{"compound": "reaction Ti(CH3)Cl3(g) + Si2H6(g) → TiSi2(s) + H2(g) + CH4(g) + 3 HCl(g)", "method": "RPBE//rev-vdW-DF2", "remark": "this method missed its lab check, putting depositions too far uphill", "reaction energy (electronic) [eV]": 1.14, "Gibbs free energy change at 200 °C for gaseous reactants and products each at 1 bar [eV]": -0.30, "Gibbs free energy change at 300 °C for gaseous reactants and products each at 1 bar [eV]": -0.60, "Gibbs free energy change at 400 °C for gaseous reactants and products each at 1 bar [eV]": -0.89}
{"compound": "reaction Ru(cymene)(chd)(g) + 5 CH3CH2OH(g) → Ru(s) + 5 CH3CHO(g) + 8 C2H4(g)", "system": "chd: 1,3-cyclohexadiene, cymene: p-cymene", "method": "optB88-vdW//rev-vdW-DF2", "remark": "this method missed its lab check, putting depositions too far uphill", "reaction energy (electronic) [eV]": 6.89, "Gibbs free energy change at 200 °C for gaseous reactants and products each at 1 bar [eV]": 0.09, "Gibbs free energy change at 300 °C for gaseous reactants and products each at 1 bar [eV]": -1.13, "Gibbs free energy change at 400 °C for gaseous reactants and products each at 1 bar [eV]": -2.34}
{"compound": "the reaction W((CH3)3CN)2(N(CH3)2)2(g) + 2 NH3(g) → W(s) + 3 HN(CH3)2(g) + 3 CH3NCH2(g)", "method": "rev-vdW-DF2", "remark": "this method missed its lab check, putting depositions too far uphill", "reaction energy (electronic) [eV]": 4.89, "Gibbs free energy change at 200 °C for gaseous reactants and products each at 1 bar [eV]": 2.22, "Gibbs free energy change at 300 °C for gaseous reactants and products each at 1 bar [eV]": 1.72, "Gibbs free energy change at 400 °C for gaseous reactants and products each at 1 bar [eV]": 1.23}
{"compound": "reaction Ni(acac)2(g) + 21/5 chd(g) → Ni(s) + 21/5 C6H6(g) + 3 C2H4(g) + 4 CO(g) + 26/5 H2(g)", "system": "acac: acetylacetonate, chd: 1,3-cyclohexadiene", "method": "optB88-vdW//rev-vdW-DF2", "remark": "this method missed its lab check, putting depositions too far uphill", "reaction energy (electronic) [eV]": 5.74, "Gibbs free energy change at 200 °C for gaseous reactants and products each at 1 bar [eV]": -3.27, "Gibbs free energy change at 300 °C for gaseous reactants and products each at 1 bar [eV]": -4.83, "Gibbs free energy change at 400 °C for gaseous reactants and products each at 1 bar [eV]": -6.39}
{"compound": "reaction Cu(hfac)2(g) + 2 Al(CH3CH(CH2)CH3)3(g) → CuAl2(s) + 4/7 Hhfac(g) + 6/7 CF2CCHCCF(g) + 6 CH3C(CH2)CH3(g) + 20/7 CO(g) + 6 HF(g)", "system": "Hhfac: hexafluoroacetylacetone (enol), hfac: hexafluoroacetylacetonate", "method": "r2SCAN+rVV10//rev-vdW-DF2", "remark": "this method missed its lab check, putting depositions too far uphill", "reaction energy (electronic) [eV]": 8.96, "Gibbs free energy change at 200 °C for gaseous reactants and products each at 1 bar [eV]": -2.17, "Gibbs free energy change at 300 °C for gaseous reactants and products each at 1 bar [eV]": -4.30, "Gibbs free energy change at 400 °C for gaseous reactants and products each at 1 bar [eV]": -6.42}
{"compound": "reaction 1/2 [CoCl2]2(g) + 5/4 Si2H6(g) → CoSi2(s) + 1/2 SiCl4(g) + 15/4 H2(g)", "method": "RPBE//rev-vdW-DF2", "remark": "this method missed its lab check, putting depositions too far uphill", "reaction energy (electronic) [eV]": -3.18, "Gibbs free energy change at 200 °C for gaseous reactants and products each at 1 bar [eV]": -4.19, "Gibbs free energy change at 300 °C for gaseous reactants and products each at 1 bar [eV]": -4.37, "Gibbs free energy change at 400 °C for gaseous reactants and products each at 1 bar [eV]": -4.56}
{"compound": "reaction 2 MoI4(g) + (CH3)2NNH2(g) → Mo2N(s) + CH3NCH2(g) + 3/2 H2(g) + 4 I2(g)", "method": "RPBE//rev-vdW-DF2", "remark": "this method missed its lab check, putting depositions too far uphill", "reaction energy (electronic) [eV]": 2.33, "Gibbs free energy change at 200 °C for gaseous reactants and products each at 1 bar [eV]": -0.03, "Gibbs free energy change at 300 °C for gaseous reactants and products each at 1 bar [eV]": -0.42, "Gibbs free energy change at 400 °C for gaseous reactants and products each at 1 bar [eV]": -0.82}
{"compound": "the reaction 3 MoO2Cl2(g) + 4 (CH3)2NNH2(g) → MoN(s) + 2 MoOCl3(g) + 4 HCN(g) + 4 CO(g) + 14 H2(g) + 3/2 N2(g)", "method": "r2SCAN+rVV10//rev-vdW-DF2", "remark": "this method missed its lab check, putting depositions too far uphill", "reaction energy (electronic) [eV]": 14.44, "Gibbs free energy change at 200 °C for gaseous reactants and products each at 1 bar [eV]": -1.14, "Gibbs free energy change at 300 °C for gaseous reactants and products each at 1 bar [eV]": -3.67, "Gibbs free energy change at 400 °C for gaseous reactants and products each at 1 bar [eV]": -6.24}
{"compound": "the reaction Cu(P(CH3)3)(acac)(g) + 2 [AlH(CH3)2]2(g) → CuAl(s) + Al(acac)(CH3)2(g) + 2 Al(CH3)3(g) + P(CH3)3(g) + 2 H2(g)", "system": "acac: acetylacetonate", "method": "r2SCAN+rVV10//rev-vdW-DF2", "remark": "this method missed its lab check, putting depositions too far uphill", "reaction energy (electronic) [eV]": -1.48, "Gibbs free energy change at 200 °C for gaseous reactants and products each at 1 bar [eV]": -3.51, "Gibbs free energy change at 300 °C for gaseous reactants and products each at 1 bar [eV]": -3.90, "Gibbs free energy change at 400 °C for gaseous reactants and products each at 1 bar [eV]": -4.28}
{"compound": "the reaction NbH3Cp2(g) + 2 SiHCl3(g) + 3/2 H2(g) → NbSi2(s) + 2 CpH(g) + 6 HCl(g)", "method": "rev-vdW-DF2", "remark": "this method missed its lab check, putting depositions too far uphill", "reaction energy (electronic) [eV]": 4.01, "Gibbs free energy change at 200 °C for gaseous reactants and products each at 1 bar [eV]": 1.60, "Gibbs free energy change at 300 °C for gaseous reactants and products each at 1 bar [eV]": 1.09, "Gibbs free energy change at 400 °C for gaseous reactants and products each at 1 bar [eV]": 0.59}
{"compound": "reaction Rh(hfac)(CO)2(g) + 3 NH3(g) → Rh(s) + 3 HCN(g) + 4 CO(g) + 1/2 H2(g) + 6 HF(g)", "system": "hfac: hexafluoroacetylacetonate", "method": "rev-vdW-DF2", "remark": "this method missed its lab check, putting depositions too far uphill", "reaction energy (electronic) [eV]": 6.55, "Gibbs free energy change at 200 °C for gaseous reactants and products each at 1 bar [eV]": -1.23, "Gibbs free energy change at 300 °C for gaseous reactants and products each at 1 bar [eV]": -2.67, "Gibbs free energy change at 400 °C for gaseous reactants and products each at 1 bar [eV]": -4.12}
{"compound": "reaction Sc(Me-amd)3(g) + SiH2Cl2(g) → ScSi(s) + 3 CH3NC(CH3)NCH2(g) + 3/2 H2(g) + 2 HCl(g)", "system": "Me-amd: N,N'-dimethylacetamidinate", "method": "RPBE//rev-vdW-DF2", "remark": "this method missed its lab check, putting depositions too far uphill", "reaction energy (electronic) [eV]": 7.23, "Gibbs free energy change at 200 °C for gaseous reactants and products each at 1 bar [eV]": 3.66, "Gibbs free energy change at 300 °C for gaseous reactants and products each at 1 bar [eV]": 3.03, "Gibbs free energy change at 400 °C for gaseous reactants and products each at 1 bar [eV]": 2.40}
{"compound": "reaction Ir(cod)Cp(g) + 2 chd(g) → Ir(s) + 3 C6H6(g) + 7/2 C2H2(g) + 4 H2(g)", "system": "chd: 1,3-cyclohexadiene, cod: 1,5-cyclooctadiene", "method": "RPBE//rev-vdW-DF2", "remark": "this method missed its lab check, putting depositions too far uphill", "reaction energy (electronic) [eV]": 6.17, "Gibbs free energy change at 200 °C for gaseous reactants and products each at 1 bar [eV]": -0.25, "Gibbs free energy change at 300 °C for gaseous reactants and products each at 1 bar [eV]": -1.34, "Gibbs free energy change at 400 °C for gaseous reactants and products each at 1 bar [eV]": -2.45}
{"compound": "reaction 5 Ti(N(CH3)2)2Cl2(g) + 19 SiH2Cl2(g) → Ti5Si3(s) + 16 SiHCl3(g) + 10 CH3NCH2(g) + 16 H2(g)", "method": "r2SCAN+rVV10//rev-vdW-DF2", "remark": "this method missed its lab check, putting depositions too far uphill", "reaction energy (electronic) [eV]": 17.17, "Gibbs free energy change at 200 °C for gaseous reactants and products each at 1 bar [eV]": 5.13, "Gibbs free energy change at 300 °C for gaseous reactants and products each at 1 bar [eV]": 3.09, "Gibbs free energy change at 400 °C for gaseous reactants and products each at 1 bar [eV]": 1.00}
{"compound": "reaction Cu(hfac)2(g) + 16/3 NH3(g) → Cu(s) + 3 C2H2(g) + 4 CO(g) + 8/3 N2(g) + 12 HF(g)", "system": "hfac: hexafluoroacetylacetonate", "method": "r2SCAN+rVV10//rev-vdW-DF2", "remark": "this method missed its lab check, putting depositions too far uphill", "reaction energy (electronic) [eV]": 10.40, "Gibbs free energy change at 200 °C for gaseous reactants and products each at 1 bar [eV]": -2.23, "Gibbs free energy change at 300 °C for gaseous reactants and products each at 1 bar [eV]": -4.59, "Gibbs free energy change at 400 °C for gaseous reactants and products each at 1 bar [eV]": -6.95}
{"compound": "reaction 0.7234 W(s) + H2O2(g) → 0.04255 W17O47(s) + H2(g)", "method": "rev-vdW-DF2", "remark": "not checked against measurements", "reaction energy (electronic) [eV]": -4.78, "Gibbs free energy change at 200 °C for gaseous reactants and products each at 1 bar [eV]": -4.67, "Gibbs free energy change at 300 °C for gaseous reactants and products each at 1 bar [eV]": -4.61, "Gibbs free energy change at 400 °C for gaseous reactants and products each at 1 bar [eV]": -4.55}
{"compound": "reaction Ti(C6H6)2(g) + 3/2 N2H4(g) → TiN(s) + 2 C6H6(g) + 2 NH3(g)", "method": "rev-vdW-DF2", "remark": "this method missed its lab check, putting depositions too far uphill", "reaction energy (electronic) [eV]": -5.70, "Gibbs free energy change at 200 °C for gaseous reactants and products each at 1 bar [eV]": -6.71, "Gibbs free energy change at 300 °C for gaseous reactants and products each at 1 bar [eV]": -6.90, "Gibbs free energy change at 400 °C for gaseous reactants and products each at 1 bar [eV]": -7.09}
{"compound": "reaction 2 Ni(acac)2(g) + 14 Al(CH3)2Cl(g) + 13/2 H2(g) → Ni2Al3(s) + 4 Al(acac)(CH3)2(g) + 7 Al(CH3)Cl2(g) + 13 CH4(g)", "system": "acac: acetylacetonate", "method": "rev-vdW-DF2", "remark": "this method missed its lab check, putting depositions too far uphill", "reaction energy (electronic) [eV]": -19.48, "Gibbs free energy change at 200 °C for gaseous reactants and products each at 1 bar [eV]": -17.49, "Gibbs free energy change at 300 °C for gaseous reactants and products each at 1 bar [eV]": -17.30, "Gibbs free energy change at 400 °C for gaseous reactants and products each at 1 bar [eV]": -17.08}
{"compound": "the reaction TaBr5(g) + 5/3 NH3(g) → TaN(s) + 1/3 N2(g) + 5 HBr(g)", "method": "RPBE//rev-vdW-DF2", "remark": "this method missed its lab check, putting depositions too far uphill", "reaction energy (electronic) [eV]": 3.09, "Gibbs free energy change at 200 °C for gaseous reactants and products each at 1 bar [eV]": 0.97, "Gibbs free energy change at 300 °C for gaseous reactants and products each at 1 bar [eV]": 0.64, "Gibbs free energy change at 400 °C for gaseous reactants and products each at 1 bar [eV]": 0.32}
{"compound": "reaction 5/3 Al(CH3CH(CH2)CH3)3(g) + Co(tmeda)Cl2(g) → CoAl(s) + 2/3 AlCl3(g) + tmeda(g) + 5 CH3C(CH2)CH3(g) + 5/2 H2(g)", "system": "tmeda: tetramethylethylenediamine", "method": "RPBE//rev-vdW-DF2", "remark": "this method missed its lab check, putting depositions too far uphill", "reaction energy (electronic) [eV]": -0.26, "Gibbs free energy change at 200 °C for gaseous reactants and products each at 1 bar [eV]": -5.56, "Gibbs free energy change at 300 °C for gaseous reactants and products each at 1 bar [eV]": -6.49, "Gibbs free energy change at 400 °C for gaseous reactants and products each at 1 bar [eV]": -7.43}
{"compound": "reaction Pt(acac)2(g) + 23 O3(g) → Pt(s) + 10 CO2(g) + 23 O2(g) + 7 H2O(g)", "system": "acac: acetylacetonate", "method": "r2SCAN+rVV10//rev-vdW-DF2", "remark": "this method missed its lab check, putting depositions too far uphill", "reaction energy (electronic) [eV]": -89.14, "Gibbs free energy change at 200 °C for gaseous reactants and products each at 1 bar [eV]": -99.89, "Gibbs free energy change at 300 °C for gaseous reactants and products each at 1 bar [eV]": -102.19, "Gibbs free energy change at 400 °C for gaseous reactants and products each at 1 bar [eV]": -104.43}
{"compound": "the reaction 5 Sc(MeCp)3(g) + 9/2 SiCl4(g) → Sc5Si3(s) + 15 cyclo[C(CH2)CHCHCHCH](g) + 3/2 SiCl2(g) + 15 HCl(g)", "method": "r2SCAN+rVV10//rev-vdW-DF2", "remark": "this method missed its lab check, putting depositions too far uphill", "reaction energy (electronic) [eV]": 48.29, "Gibbs free energy change at 200 °C for gaseous reactants and products each at 1 bar [eV]": 29.65, "Gibbs free energy change at 300 °C for gaseous reactants and products each at 1 bar [eV]": 26.30, "Gibbs free energy change at 400 °C for gaseous reactants and products each at 1 bar [eV]": 22.96}
{"compound": "reaction MoCl5(g) + 13/6 SiH3CH3(g) → MoSi2(s) + 1/6 SiCl3CH3(g) + 2 CH4(g) + 9/2 HCl(g)", "method": "rev-vdW-DF2", "remark": "this method missed its lab check, putting depositions too far uphill", "reaction energy (electronic) [eV]": -2.07, "Gibbs free energy change at 200 °C for gaseous reactants and products each at 1 bar [eV]": -3.84, "Gibbs free energy change at 300 °C for gaseous reactants and products each at 1 bar [eV]": -4.21, "Gibbs free energy change at 400 °C for gaseous reactants and products each at 1 bar [eV]": -4.58}
{"compound": "the reaction 4 TiCpCl3(g) + 30 H2(g) → Ti(s) + 3 TiCl4(g) + 20 CH4(g)", "method": "RPBE//rev-vdW-DF2", "remark": "this method missed its lab check, putting depositions too far uphill", "reaction energy (electronic) [eV]": -22.38, "Gibbs free energy change at 200 °C for gaseous reactants and products each at 1 bar [eV]": -12.73, "Gibbs free energy change at 300 °C for gaseous reactants and products each at 1 bar [eV]": -11.65, "Gibbs free energy change at 400 °C for gaseous reactants and products each at 1 bar [eV]": -10.46}
{"compound": "the reaction Ni(iPr-dad)2(g) + 2 SiH2I2(g) → NiSi2(s) + 2 iPr-dad(g) + 2 H2(g) + 2 I2(g)", "system": "iPr-dad: 1,4-diisopropyl-1,4-diazabutadiene", "method": "optB88-vdW//rev-vdW-DF2", "remark": "this method missed its lab check, putting depositions too far uphill", "reaction energy (electronic) [eV]": 2.49, "Gibbs free energy change at 200 °C for gaseous reactants and products each at 1 bar [eV]": 0.35, "Gibbs free energy change at 300 °C for gaseous reactants and products each at 1 bar [eV]": -0.06, "Gibbs free energy change at 400 °C for gaseous reactants and products each at 1 bar [eV]": -0.47}
{"compound": "reaction MoH2Cp2(g) + 2/3 H2(g) → Mo(s) + 10/3 CH3CCH(g)", "method": "r2SCAN+rVV10//rev-vdW-DF2", "remark": "this method missed its lab check, putting depositions too far uphill", "reaction energy (electronic) [eV]": 4.52, "Gibbs free energy change at 200 °C for gaseous reactants and products each at 1 bar [eV]": 2.71, "Gibbs free energy change at 300 °C for gaseous reactants and products each at 1 bar [eV]": 2.32, "Gibbs free energy change at 400 °C for gaseous reactants and products each at 1 bar [eV]": 1.94}
{"compound": "reaction ZrBr4(g) + 13/3 [Al(CH3)2Cl]2(g) → ZrAl3(s) + 13/3 Al(CH3)Cl2(g) + 4/3 AlBr3(g) + 13 CH3(g)", "method": "RPBE//rev-vdW-DF2", "remark": "this method missed its lab check, putting depositions too far uphill", "reaction energy (electronic) [eV]": 26.28, "Gibbs free energy change at 200 °C for gaseous reactants and products each at 1 bar [eV]": 15.51, "Gibbs free energy change at 300 °C for gaseous reactants and products each at 1 bar [eV]": 13.57, "Gibbs free energy change at 400 °C for gaseous reactants and products each at 1 bar [eV]": 11.66}
{"compound": "the reaction 5 Al(CH3CH(CH2)CH3)3(g) + TiI4(g) → TiAl(s) + 4 Al(CH3CH(CH2)CH3)2I(g) + 7 CH3C(CH2)CH3(g) + 7/2 H2(g)", "method": "optB88-vdW//rev-vdW-DF2", "remark": "this method missed its lab check, putting depositions too far uphill", "reaction energy (electronic) [eV]": 4.44, "Gibbs free energy change at 200 °C for gaseous reactants and products each at 1 bar [eV]": -2.73, "Gibbs free energy change at 300 °C for gaseous reactants and products each at 1 bar [eV]": -4.02, "Gibbs free energy change at 400 °C for gaseous reactants and products each at 1 bar [eV]": -5.31}